binary-encounter-Bethe (BEB) theory on Hartree-Fock orbitals with an ωB97M-V threshold run on gaseous LaCp2, name: bis(cyclopentadienyl)lanthanum (remark: not checked against measurements; Hartree-Fock's electronic state may differ from DFT's) finished: rate coefficient for ionization by electron impact (Maxwell–Boltzmann distribution, k_BT_e = 2 eV) = 7.6e-15 m³/s, rate coefficient for ionization by electron impact (Maxwell–Boltzmann distribution, k_BT_e = 3 eV) = 2.4e-14 m³/s, rate coefficient for ionization by electron impact (Maxwell–Boltzmann distribution, k_BT_e = 5 eV) = 7.9e-14 m³/s, rate coefficient for ionization by electron impact (Maxwell–Boltzmann distribution, k_BT_e = 10 eV) = 2.6e-13 m³/s
binary-encounter-Bethe (BEB) theory on Hartree-Fock orbitals with an ωB97M-V threshold run on gaseous InCl(NH2), name: amidochloroindium (remark: not checked against measurements) finished: rate coefficient for ionization by electron impact (Maxwell–Boltzmann distribution, k_BT_e = 2 eV) = 3.4e-16 m³/s, rate coefficient for ionization by electron impact (Maxwell–Boltzmann distribution, k_BT_e = 3 eV) = 2.5e-15 m³/s, rate coefficient for ionization by electron impact (Maxwell–Boltzmann distribution, k_BT_e = 5 eV) = 1.5e-14 m³/s, rate coefficient for ionization by electron impact (Maxwell–Boltzmann distribution, k_BT_e = 10 eV) = 7.2e-14 m³/s
binary-encounter-Bethe (BEB) theory on Hartree-Fock orbitals with an ωB97M-V threshold run on gaseous IrCp(CO)(NMe3), name: carbonyl(cyclopentadienyl)(trimethylamine)iridium (remark: not checked against measurements; Hartree-Fock's electronic state may differ from DFT's) finished: rate coefficient for ionization by electron impact (Maxwell–Boltzmann distribution, k_BT_e = 2 eV) = 2.2e-15 m³/s, rate coefficient for ionization by electron impact (Maxwell–Boltzmann distribution, k_BT_e = 3 eV) = 1.1e-14 m³/s, rate coefficient for ionization by electron impact (Maxwell–Boltzmann distribution, k_BT_e = 5 eV) = 5e-14 m³/s, rate coefficient for ionization by electron impact (Maxwell–Boltzmann distribution, k_BT_e = 10 eV) = 2.2e-13 m³/s
binary-encounter-Bethe (BEB) theory on Hartree-Fock orbitals with an ωB97M-V threshold run on gaseous SiH(OMe)3, name: trimethoxysilane (remark: not checked against measurements) finished: rate coefficient for ionization by electron impact (Maxwell–Boltzmann distribution, k_BT_e = 2 eV) = 1.9e-16 m³/s, rate coefficient for ionization by electron impact (Maxwell–Boltzmann distribution, k_BT_e = 3 eV) = 1.9e-15 m³/s, rate coefficient for ionization by electron impact (Maxwell–Boltzmann distribution, k_BT_e = 5 eV) = 1.5e-14 m³/s, rate coefficient for ionization by electron impact (Maxwell–Boltzmann distribution, k_BT_e = 10 eV) = 8.9e-14 m³/s
binary-encounter-Bethe (BEB) theory on Hartree-Fock orbitals with an ωB97M-V threshold run on gaseous SiHBr2, name: dibromosilyl radical (remark: not checked against measurements) finished: rate coefficient for ionization by electron impact (Maxwell–Boltzmann distribution, k_BT_e = 2 eV) = 4e-16 m³/s, rate coefficient for ionization by electron impact (Maxwell–Boltzmann distribution, k_BT_e = 3 eV) = 3.1e-15 m³/s, rate coefficient for ionization by electron impact (Maxwell–Boltzmann distribution, k_BT_e = 5 eV) = 1.9e-14 m³/s, rate coefficient for ionization by electron impact (Maxwell–Boltzmann distribution, k_BT_e = 10 eV) = 9.1e-14 m³/s
binary-encounter-Bethe (BEB) theory on Hartree-Fock orbitals with an ωB97M-V threshold run on gaseous SiMe2F(NHSiMe3), name: fluorodimethyl(trimethylsilylamino)silane (remark: not checked against measurements) finished: rate coefficient for ionization by electron impact (Maxwell–Boltzmann distribution, k_BT_e = 2 eV) = 3.4e-16 m³/s, rate coefficient for ionization by electron impact (Maxwell–Boltzmann distribution, k_BT_e = 3 eV) = 3.2e-15 m³/s, rate coefficient for ionization by electron impact (Maxwell–Boltzmann distribution, k_BT_e = 5 eV) = 2.4e-14 m³/s, rate coefficient for ionization by electron impact (Maxwell–Boltzmann distribution, k_BT_e = 10 eV) = 1.4e-13 m³/s
binary-encounter-Bethe (BEB) theory on Hartree-Fock orbitals with an ωB97M-V threshold run on gaseous MoO2Cl2(OH2), name: aquadichlorodioxomolybdenum (remark: not checked against measurements; Hartree-Fock's electronic state may differ from DFT's) finished: rate coefficient for ionization by electron impact (Maxwell–Boltzmann distribution, k_BT_e = 2 eV) = 1.2e-16 m³/s, rate coefficient for ionization by electron impact (Maxwell–Boltzmann distribution, k_BT_e = 3 eV) = 1.4e-15 m³/s, rate coefficient for ionization by electron impact (Maxwell–Boltzmann distribution, k_BT_e = 5 eV) = 1.2e-14 m³/s, rate coefficient for ionization by electron impact (Maxwell–Boltzmann distribution, k_BT_e = 10 eV) = 7.8e-14 m³/s
binary-encounter-Bethe (BEB) theory on Hartree-Fock orbitals with an ωB97M-V threshold run on gaseous AsH2Me, name: methylarsine (remark: not checked against measurements) finished: rate coefficient for ionization by electron impact (Maxwell–Boltzmann distribution, k_BT_e = 2 eV) = 2.7e-16 m³/s, rate coefficient for ionization by electron impact (Maxwell–Boltzmann distribution, k_BT_e = 3 eV) = 2e-15 m³/s, rate coefficient for ionization by electron impact (Maxwell–Boltzmann distribution, k_BT_e = 5 eV) = 1.2e-14 m³/s, rate coefficient for ionization by electron impact (Maxwell–Boltzmann distribution, k_BT_e = 10 eV) = 6e-14 m³/s
binary-encounter-Bethe (BEB) theory on Hartree-Fock orbitals with an ωB97M-V threshold run on gaseous Hf(OEt)2, name: diethoxohafnium (remark: not checked against measurements; Hartree-Fock's electronic state may differ from DFT's) finished: rate coefficient for ionization by electron impact (Maxwell–Boltzmann distribution, k_BT_e = 2 eV) = 2e-15 m³/s, rate coefficient for ionization by electron impact (Maxwell–Boltzmann distribution, k_BT_e = 3 eV) = 8.8e-15 m³/s, rate coefficient for ionization by electron impact (Maxwell–Boltzmann distribution, k_BT_e = 5 eV) = 3.6e-14 m³/s, rate coefficient for ionization by electron impact (Maxwell–Boltzmann distribution, k_BT_e = 10 eV) = 1.5e-13 m³/s
binary-encounter-Bethe (BEB) theory on Hartree-Fock orbitals with an ωB97M-V threshold run on gaseous HfHF3, name: trifluorohydridohafnium (remark: not checked against measurements; Hartree-Fock's electronic state may differ from DFT's) finished: rate coefficient for ionization by electron impact (Maxwell–Boltzmann distribution, k_BT_e = 2 eV) = 4.1e-17 m³/s, rate coefficient for ionization by electron impact (Maxwell–Boltzmann distribution, k_BT_e = 3 eV) = 4.8e-16 m³/s, rate coefficient for ionization by electron impact (Maxwell–Boltzmann distribution, k_BT_e = 5 eV) = 4.3e-15 m³/s, rate coefficient for ionization by electron impact (Maxwell–Boltzmann distribution, k_BT_e = 10 eV) = 3e-14 m³/s
binary-encounter-Bethe (BEB) theory on Hartree-Fock orbitals with an ωB97M-V threshold run on gaseous RuCpH(CO)2, name: dicarbonyl(cyclopentadienyl)hydridoruthenium (remark: not checked against measurements; Hartree-Fock's electronic state may differ from DFT's) finished: rate coefficient for ionization by electron impact (Maxwell–Boltzmann distribution, k_BT_e = 2 eV) = 5.9e-16 m³/s, rate coefficient for ionization by electron impact (Maxwell–Boltzmann distribution, k_BT_e = 3 eV) = 4.2e-15 m³/s, rate coefficient for ionization by electron impact (Maxwell–Boltzmann distribution, k_BT_e = 5 eV) = 2.5e-14 m³/s, rate coefficient for ionization by electron impact (Maxwell–Boltzmann distribution, k_BT_e = 10 eV) = 1.3e-13 m³/s
binary-encounter-Bethe (BEB) theory on Hartree-Fock orbitals with an ωB97M-V threshold run on gaseous LuI3, name: lutetium triiodide (remark: not checked against measurements; Hartree-Fock's electronic state may differ from DFT's) finished: rate coefficient for ionization by electron impact (Maxwell–Boltzmann distribution, k_BT_e = 2 eV) = 8.9e-16 m³/s, rate coefficient for ionization by electron impact (Maxwell–Boltzmann distribution, k_BT_e = 3 eV) = 6.8e-15 m³/s, rate coefficient for ionization by electron impact (Maxwell–Boltzmann distribution, k_BT_e = 5 eV) = 3.9e-14 m³/s, rate coefficient for ionization by electron impact (Maxwell–Boltzmann distribution, k_BT_e = 10 eV) = 1.7e-13 m³/s
binary-encounter-Bethe (BEB) theory on Hartree-Fock orbitals with an ωB97M-V threshold run on gaseous AlH2(iPr), name: dihydrido(isopropyl)aluminium (remark: not checked against measurements) finished: rate coefficient for ionization by electron impact (Maxwell–Boltzmann distribution, k_BT_e = 2 eV) = 3.2e-16 m³/s, rate coefficient for ionization by electron impact (Maxwell–Boltzmann distribution, k_BT_e = 3 eV) = 2.6e-15 m³/s, rate coefficient for ionization by electron impact (Maxwell–Boltzmann distribution, k_BT_e = 5 eV) = 1.7e-14 m³/s, rate coefficient for ionization by electron impact (Maxwell–Boltzmann distribution, k_BT_e = 10 eV) = 8.9e-14 m³/s
binary-encounter-Bethe (BEB) theory on Hartree-Fock orbitals with an ωB97M-V threshold run on gaseous AsEt3, name: triethylarsine (remark: not checked against measurements) finished: rate coefficient for ionization by electron impact (Maxwell–Boltzmann distribution, k_BT_e = 2 eV) = 7.1e-16 m³/s, rate coefficient for ionization by electron impact (Maxwell–Boltzmann distribution, k_BT_e = 3 eV) = 4.8e-15 m³/s, rate coefficient for ionization by electron impact (Maxwell–Boltzmann distribution, k_BT_e = 5 eV) = 2.9e-14 m³/s, rate coefficient for ionization by electron impact (Maxwell–Boltzmann distribution, k_BT_e = 10 eV) = 1.5e-13 m³/s
binary-encounter-Bethe (BEB) theory on Hartree-Fock orbitals with an ωB97M-V threshold run on gaseous V(O)H2, name: dihydridooxovanadium (remark: not checked against measurements; its ionization threshold is unsure; Hartree-Fock's electronic state may differ from DFT's) finished: rate coefficient for ionization by electron impact (Maxwell–Boltzmann distribution, k_BT_e = 2 eV) = 2.1e-16 m³/s, rate coefficient for ionization by electron impact (Maxwell–Boltzmann distribution, k_BT_e = 3 eV) = 1.6e-15 m³/s, rate coefficient for ionization by electron impact (Maxwell–Boltzmann distribution, k_BT_e = 5 eV) = 9.4e-15 m³/s, rate coefficient for ionization by electron impact (Maxwell–Boltzmann distribution, k_BT_e = 10 eV) = 4.5e-14 m³/s
binary-encounter-Bethe (BEB) theory on Hartree-Fock orbitals with an ωB97M-V threshold run on gaseous MoF5Cl, name: chloropentafluoromolybdenum (remark: not checked against measurements; Hartree-Fock's electronic state may differ from DFT's) finished: rate coefficient for ionization by electron impact (Maxwell–Boltzmann distribution, k_BT_e = 2 eV) = 4.4e-17 m³/s, rate coefficient for ionization by electron impact (Maxwell–Boltzmann distribution, k_BT_e = 3 eV) = 5.7e-16 m³/s, rate coefficient for ionization by electron impact (Maxwell–Boltzmann distribution, k_BT_e = 5 eV) = 5.7e-15 m³/s, rate coefficient for ionization by electron impact (Maxwell–Boltzmann distribution, k_BT_e = 10 eV) = 4.3e-14 m³/s
binary-encounter-Bethe (BEB) theory on Hartree-Fock orbitals with an ωB97M-V threshold run on gaseous LaI2(OH), name: hydroxodiiodolanthanum (remark: not checked against measurements; Hartree-Fock's electronic state may differ from DFT's) finished: rate coefficient for ionization by electron impact (Maxwell–Boltzmann distribution, k_BT_e = 2 eV) = 1e-15 m³/s, rate coefficient for ionization by electron impact (Maxwell–Boltzmann distribution, k_BT_e = 3 eV) = 7.2e-15 m³/s, rate coefficient for ionization by electron impact (Maxwell–Boltzmann distribution, k_BT_e = 5 eV) = 3.8e-14 m³/s, rate coefficient for ionization by electron impact (Maxwell–Boltzmann distribution, k_BT_e = 10 eV) = 1.6e-13 m³/s
binary-encounter-Bethe (BEB) theory on Hartree-Fock orbitals with an ωB97M-V threshold run on gaseous AlH(NiPr2), name: (diisopropylamido)hydridoaluminium (remark: not checked against measurements) finished: rate coefficient for ionization by electron impact (Maxwell–Boltzmann distribution, k_BT_e = 2 eV) = 1e-15 m³/s, rate coefficient for ionization by electron impact (Maxwell–Boltzmann distribution, k_BT_e = 3 eV) = 5.8e-15 m³/s, rate coefficient for ionization by electron impact (Maxwell–Boltzmann distribution, k_BT_e = 5 eV) = 3.2e-14 m³/s, rate coefficient for ionization by electron impact (Maxwell–Boltzmann distribution, k_BT_e = 10 eV) = 1.5e-13 m³/s
binary-encounter-Bethe (BEB) theory on Hartree-Fock orbitals with an ωB97M-V threshold run on gaseous InMe(CF3), name: methyl(trifluoromethyl)indium (remark: not checked against measurements) finished: rate coefficient for ionization by electron impact (Maxwell–Boltzmann distribution, k_BT_e = 2 eV) = 3.6e-16 m³/s, rate coefficient for ionization by electron impact (Maxwell–Boltzmann distribution, k_BT_e = 3 eV) = 2.2e-15 m³/s, rate coefficient for ionization by electron impact (Maxwell–Boltzmann distribution, k_BT_e = 5 eV) = 1.2e-14 m³/s, rate coefficient for ionization by electron impact (Maxwell–Boltzmann distribution, k_BT_e = 10 eV) = 6.3e-14 m³/s
binary-encounter-Bethe (BEB) theory on Hartree-Fock orbitals with an ωB97M-V threshold run on gaseous LaH2(NH2), name: amidodihydridolanthanum (remark: not checked against measurements; Hartree-Fock's electronic state may differ from DFT's) finished: rate coefficient for ionization by electron impact (Maxwell–Boltzmann distribution, k_BT_e = 2 eV) = 7.6e-16 m³/s, rate coefficient for ionization by electron impact (Maxwell–Boltzmann distribution, k_BT_e = 3 eV) = 4.7e-15 m³/s, rate coefficient for ionization by electron impact (Maxwell–Boltzmann distribution, k_BT_e = 5 eV) = 2.3e-14 m³/s, rate coefficient for ionization by electron impact (Maxwell–Boltzmann distribution, k_BT_e = 10 eV) = 9e-14 m³/s
binary-encounter-Bethe (BEB) theory on Hartree-Fock orbitals with an ωB97M-V threshold run on gaseous GeMe3Cl, name: chlorotrimethylgermane (remark: not checked against measurements) finished: rate coefficient for ionization by electron impact (Maxwell–Boltzmann distribution, k_BT_e = 2 eV) = 3.1e-16 m³/s, rate coefficient for ionization by electron impact (Maxwell–Boltzmann distribution, k_BT_e = 3 eV) = 2.8e-15 m³/s, rate coefficient for ionization by electron impact (Maxwell–Boltzmann distribution, k_BT_e = 5 eV) = 1.9e-14 m³/s, rate coefficient for ionization by electron impact (Maxwell–Boltzmann distribution, k_BT_e = 10 eV) = 1.1e-13 m³/s
binary-encounter-Bethe (BEB) theory on Hartree-Fock orbitals with an ωB97M-V threshold run on gaseous GeH2(AsH3), name: (arsine)dihydridogermanium (remark: not checked against measurements) finished: rate coefficient for ionization by electron impact (Maxwell–Boltzmann distribution, k_BT_e = 2 eV) = 7.5e-16 m³/s, rate coefficient for ionization by electron impact (Maxwell–Boltzmann distribution, k_BT_e = 3 eV) = 4.5e-15 m³/s, rate coefficient for ionization by electron impact (Maxwell–Boltzmann distribution, k_BT_e = 5 eV) = 2.3e-14 m³/s, rate coefficient for ionization by electron impact (Maxwell–Boltzmann distribution, k_BT_e = 10 eV) = 9.3e-14 m³/s
binary-encounter-Bethe (BEB) theory on Hartree-Fock orbitals with an ωB97M-V threshold run on gaseous VI, name: vanadium monoiodide (remark: not checked against measurements; its ionization threshold is unsure; Hartree-Fock's electronic state may differ from DFT's) finished: rate coefficient for ionization by electron impact (Maxwell–Boltzmann distribution, k_BT_e = 2 eV) = 1.1e-15 m³/s, rate coefficient for ionization by electron impact (Maxwell–Boltzmann distribution, k_BT_e = 3 eV) = 6.2e-15 m³/s, rate coefficient for ionization by electron impact (Maxwell–Boltzmann distribution, k_BT_e = 5 eV) = 2.8e-14 m³/s, rate coefficient for ionization by electron impact (Maxwell–Boltzmann distribution, k_BT_e = 10 eV) = 1e-13 m³/s
binary-encounter-Bethe (BEB) theory on Hartree-Fock orbitals with an ωB97M-V threshold run on gaseous GeCl3(O2CH), name: trichloro(formato)germane (remark: not checked against measurements) finished: rate coefficient for ionization by electron impact (Maxwell–Boltzmann distribution, k_BT_e = 2 eV) = 1.8e-16 m³/s, rate coefficient for ionization by electron impact (Maxwell–Boltzmann distribution, k_BT_e = 3 eV) = 1.9e-15 m³/s, rate coefficient for ionization by electron impact (Maxwell–Boltzmann distribution, k_BT_e = 5 eV) = 1.6e-14 m³/s, rate coefficient for ionization by electron impact (Maxwell–Boltzmann distribution, k_BT_e = 10 eV) = 9.4e-14 m³/s